Computed values

## alpha-alumina, rhenium at the aluminum position, charge -1, spin 1/2, about C1 symmetry, nucleus: O with 3 Al at 1.81 to 1.93 Å and 1 Re at 2.09 Å, 2.09 Å from the atom with the most spin
DD-PBE0 on HSE06 geometries results
Fermi contact hyperfine coupling a_iso of ¹⁷O: -2.14 MHz
electron–nuclear dipolar coupling constant T for ¹⁷O (A∥ = A_iso + 2T): -5.65 MHz
C_Q(¹⁷O): 2.86 MHz
Voronoi atomic spin population ρ: 0.049 electrons

## β-gallium oxide, complex of germanium at the gallium position and magnesium at the gallium position, charge +1, spin 1/2, on the Ga site with 4 O at a mean 1.84 Å and the Ga site with 6 O at a mean 2.00 Å, about C1 symmetry, nucleus: Mg with 6 O at 1.99 to 2.11 Å, part of the defect, 2.1 Å from the atom with the most spin
PBEsol on HSE06 geometries results
remark: the isotropic part lacks core polarization
isotropic hyperfine constant a(²⁵Mg): 1.46 MHz
anisotropic ²⁵Mg hyperfine coupling constant b (A∥ = a + 2b): -0.16 MHz